{"compound": "lithium bromide", "space_group": "I4/mmm, #139", "system": "at a (001) biaxial strain of +2%", "method": "DFT-PBE", "lattice constant a [Å]": 3.973, "cell length c [Å]": 5.429}
{"compound": "Ga3AlN4", "space_group": "P-43m, #215", "method": "PBEsol+D3(BJ)-ATM", "atomic volume [Å^3/atom]": 11.0}